Computed values

Compound	Space group	Case	Method	Magnetic moment of Ta (in the lowest state) [μB]	Relaxation volume (in the lowest state) [Å³]	Shortest Ta-N distance (in the lowest state) [Å]
Ti2N	P42/mnm	Ta migration by the vacancy mechanism, on Ti's site, paired with a vacancy of Ti	DFT (r2SCAN)	0.0	-1.4	2.10